- Au2SnMoS6 in #6: r²SCAN+rVV10 crystallographic density D_x 6.13 g/cm³, decomposition energy ΔE_d (compound minus competing phases) 104 meV/atom, cohesive energy (E_coh) 3.94 eV/atom
- NiSi2S5 in Cmcm, no spin: r²SCAN+rVV10 crystallographic density D_x 2.34 g/cm³, cohesive energy (E_coh) 4.38 eV/atom
- TiWSi in #69: DFT-r2SCAN crystallographic density D_x 9.75 g/cm³, cohesive energy (E_coh) 6.28 eV/atom, N(E_F) 0.615 per eV per atom
- ZnMnSe2 in #122: DFT-r2SCAN crystallographic density D_x 4.85 g/cm³, decomposition energy ΔE_d (compound minus competing phases) 8 meV/atom, cohesive energy (E_coh) 3.33 eV/atom; vs measured: Zn0.5Mn0.5Se (alloy, wurtzite, P63mc): density 4.7869 g/cm³ (X-ray density, X-ray diffraction)
- Au2Ga2SiO4 in #1: DFT-r2SCAN crystallographic density D_x 8.04 g/cm³, decomposition energy ΔE_d (compound minus competing phases) 76 meV/atom, cohesive energy (E_coh) 4.91 eV/atom, N(E_F) 0.08 per eV per atom
- Cu2TaO3 in #63: DFT-r2SCAN crystallographic density D_x 7.64 g/cm³, decomposition energy ΔE_d (compound minus competing phases) 172 meV/atom, cohesive energy (E_coh) 5.80 eV/atom, N(E_F) 0.09 per eV per atom
- BaCuFeO3 in #46: r²SCAN+U crystallographic density D_x 4.80 g/cm³, decomposition energy ΔE_d (compound minus competing phases) 58 meV/atom
- Ta3Ni2Ga in #12: DFT-r2SCAN crystallographic density D_x 13.91 g/cm³, decomposition energy ΔE_d (compound minus competing phases) 10 meV/atom, N(E_F) 0.71 per eV per atom
- Cu3TeS in #204: DFT-r2SCAN crystallographic density D_x 6.53 g/cm³, decomposition energy ΔE_d (compound minus competing phases) 229 meV/atom, cohesive energy (E_coh) 3.33 eV/atom, N(E_F) 0.87 per eV per atom
- Ca38Mn7Bi15N15 in #123: DFT-PBEsol crystallographic density D_x 5.42 g/cm³, decomposition energy ΔE_d (compound minus competing phases) 56 meV/atom, N(E_F) 0.02 per eV per atom
- Sn3SiO5 in #13: r²SCAN+rVV10 crystallographic density D_x 5.55 g/cm³, decomposition energy ΔE_d (compound minus competing phases) 53 meV/atom, cohesive energy (E_coh) 5.22 eV/atom
- FeAuSi2 in C2221: DFT-r2SCAN crystallographic density D_x 8.75 g/cm³, decomposition energy ΔE_d (compound minus competing phases) 292 meV/atom, cohesive energy (E_coh) 4.28 eV/atom, N(E_F) 0.17 per eV per atom
- NbFe4Al8 in #139: DFT-r2SCAN crystallographic density D_x 4.95 g/cm³, cohesive energy (E_coh) 4.44 eV/atom, N(E_F) 0.463 per eV per atom
- Pb2F3 in #123: r²SCAN+rVV10 crystallographic density D_x 8.51 g/cm³, decomposition energy ΔE_d (compound minus competing phases) 29 meV/atom, cohesive energy (E_coh) 4.08 eV/atom, N(E_F) 0.06 per eV per atom
- Cu4O3 in #220: DFT-r2SCAN crystallographic density D_x 5.69 g/cm³, decomposition energy ΔE_d (compound minus competing phases) 217 meV/atom, cohesive energy (E_coh) 3.87 eV/atom, N(E_F) 0.49 per eV per atom; vs measured: Cu4O3 (paramelaconite, tetragonal, I41/amd): density 6.04 g/cm³
- Hf3P4 in C2/m: r²SCAN+rVV10 crystallographic density D_x 8.86 g/cm³, decomposition energy ΔE_d (compound minus competing phases) 261 meV/atom, cohesive energy (E_coh) 5.91 eV/atom, N(E_F) 0.39 per eV per atom